Calculated properties

| crystal | symmetry | functional | mean electron effective mass [m_e] |
|---|---|---|---|
| BaAuO2 | C2/m | r2SCAN | 1.70 |
| Ti2PS10 | P21212 | r2SCAN+rVV10 | 1.70 |
| LiSbSeS | Cc | r2SCAN | 0.10 |
| U₂CeRb₃S₆ | #12 | r2SCAN+rVV10 | 0.38 |